Simulation summary

PBE+D3(BJ) run on Ti2V2S7Se [No. 6] finished: density = 3.910 g/cm³, mean distance to the nearest neighbour = 2.386 Å, lattice constant a = 5.608 Å, lattice constant b = 3.239 Å, lattice constant c = 11.72 Å, β of the conventional cell = 90.08 °